Calculated properties

crystal  space group  case  functional  result  measured
MgSiO3  R3c  +1.5% uniaxial strain along [0001]  DFT (PBE)  static dielectric constant κ 14.2  unstrained MgSiO3 (enstatite, Pbca): static permittivity 8.23
AgCuHgI4  No. 16  +2% biaxial strain parallel to (001)  DFT (PBE)  unit-cell parameter a 6.400 Å; lattice parameter b 6.548 Å; lattice parameter c 6.383 Å; ρ 5.460 g/cm^3; avg. NN distance rNN 2.712 Å; shortest Ag–neighbor distance in the first coordination shell 2.863 Å  -
InAuTe  No. 194  -  DFT (PBEsol)  K0 39 GPa  -
Hf2VO6  No. 164  -  DFT (PBEsol)  magnetic moment 0.11 μ_B/atom  -